DFT results

## BaFe2HfO6 (space group R3), -2% biaxial strain in the (10-10) plane
PBE results
remark: doubtful
electron band mass: 6.36 m₀

## Al2CS (space group #160), under biaxial strain of -3% in the (0001) plane
PBE results
cell volume per atom: 15 Å³ per atom